rhombohedral Cd2 Se4 Te1 Zn3 (space group R3m, no. 160) was studied in HSE, where its theoretical energy gap equals 0.75 eV. cubic Ac4 Cl4 S3 Se1 (space group P-43m, no. 215) was studied in LAK (remark: doubtful: it includes the strain energy of another functional's geometry), where its enthalpy of mixing ΔH_mix from the F-43m end members AcSCl and AcSeCl equals 2.900 meV per atom. Within PBEsol+DMFT, RhCoP (space group P4/nmm) is found to have a maximum long-time d-shell magnetic moment in the paramagnetic phase of 0.192 Bohr magnetons, a max. d-shell μ_inst of 1.379 Bohr magnetons and a QP mass enhancement of 1.303. trigonal C4 Cr2 Hf1 Si1 (space group P3m1, no. 156) was studied in WC, where its electronic density of states near the Fermi level (within about 0.2 eV) equals 0.492 states/eV per atom. Within AM05, RuNi3 (space group I4/mmm) is found to have a formation enthalpy of 0.09 eV atom⁻¹. Within r²SCAN, tetragonal Ag1 Ni1 Sn1 (space group P4/nmm, no. 129) is found to have a formation enthalpy of 0.03 eV atom⁻¹. Within SevenNet-l3i5 (machine-learned potential), K2NaOI (space group P4/mmm) is found to have an atomic volume of 28.2 Å^3/atom. Within HSE, cubic Ir1 Mn1 Nb1 Ru1 (space group F-43m, no. 216) ((111) biaxial strain, ε = +0.5%) is found to have a theoretical energy gap of 0.00 eV.